{"compound": "monolayer ZrS2 contacted by Pd(100)", "method": "r2SCAN+rVV10", "unrelaxed work of separation [J/m²]": 1.72, "spacing [Å]": 2.00, "work function of the contact [eV]": 5.17, "change of vacuum level on adding the sheet [eV]": 0.338}
{"compound": "monolayer BiOBr contacted by Pt(111)", "method": "r2SCAN+rVV10", "unrelaxed work of separation [J/m²]": 0.490, "spacing [Å]": 2.94, "work function of the contact [eV]": 5.83, "change of vacuum level on adding the sheet [eV]": -0.850}
{"compound": "monolayer MoSSe (Se side down) contacted by Sn(101)", "method": "r2SCAN+rVV10", "unrelaxed work of separation [J/m²]": 0.381, "spacing [Å]": 3.13, "work function of the contact [eV]": 4.39, "change of vacuum level on adding the sheet [eV]": 0.900}